DFT-r2SCAN predicts that In diffusion along the Σ9 (221)[1-10] symmetric tilt grain boundary in fcc Cu (remark: this method missed its lab check; may depend on the cell's width) has an Arrhenius activation energy for diffusion along [11-4], including any point-defect formation term of 1.29 eV, an activation energy in the easiest direction minus the bulk value of -0.82 eV and a Qgb − Qv + E_seg (minimum over directions, E_seg < 0 for segregation) of -1.29 eV.